According to DFT (r2SCAN), GaAlBAs3 (Imm2) (remark: without LO-TO splitting) has a highest optical phonon frequency at Γ of 590 cm-1. According to SevenNet-0 (machine-learned potential), Nb2V2CN3 (P2/m) has a formation enthalpy of -0.78 eV atom⁻¹.